DFT results

bare amorphous InGaZnO4 substrate, surface Zn atom (bonded to H and 3 O; 1.4 Å below the adsorbate-free surface's top heavy atom) beside reacted SiH3(NiPr2) (split into C6H16NSi (on Ga and O) and H (on Zn)), at a coverage of 0.86/nm² | r2SCAN ΔSCF on r2SCAN+rVV10 geometries (remark: its lab check passed, but had no case like this; one small patch, and a learned potential made the glass; its calibration, in a metal, may not carry over; other products may be lower) | core-level Zn 2p3/2 binding energy (from the vacuum level of the adsorbate-free surface, calibrated to one measured line) 1026.93 eV
(0001) face of wurtzite-structure ZnO after hydroxylation, carrying 5.6 OH bridges per nm², surface Zn atom (bonded to 4 O; 1.3 Å below the adsorbate-free surface's top heavy atom; one of 2 alike) beside the adsorbed product of the step O-H* + AlCl3 → O-AlCl2* + HCl, at a coverage of 0.92/nm² | PBEsol ΔSCF on r2SCAN+rVV10 geometries (remark: its lab check passed, but had no case like this; the slab has an unscreened polarization field; the slab's own field lowers the top's lines by roughly 0.2 eV against the substrate's; its calibration, in a metal, may not carry over; the product may have lower forms) | core-level Zn 2p3/2 binding energy (from the vacuum level of the adsorbate-free surface, calibrated to one measured line) 1024.43 eV